crystal & space group & case & functional & result \\
\hline
Sr2As2O2S3 & C2/m & - & DFT (r2SCAN) & mean distance from the As site to its first shell of neighbours 1.742 Å \\
Pt2Si & I4/mmm & +2.4% biaxial strain in the (100) plane & HSE12 & computed band gap 0.00 eV \\
Fe8CoNi3 & C2/m & - & SevenNet-l3i5 (machine-learned potential) & shear modulus (Hill average) 57.44 GPa; Young's modulus (Hill average) 153.5 GPa; highest zone-centre vibration of the computed cell 273.4 cm⁻¹; Poisson's ratio (Hill average) 0.336; longitudinal speed of sound in a polycrystal 5.365 km/s; transverse speed of sound in a polycrystal 2.664 km/s \\
BaCdO2 & Pnma & on the lattice of SrCdO2 & DFT (r2SCAN) & lowest optical phonon at the zone centre (negative if imaginary) 65.79 cm⁻¹; mean electronic relative permittivity 4.676; long-wavelength refractive index (mean over directions) 2.163 \\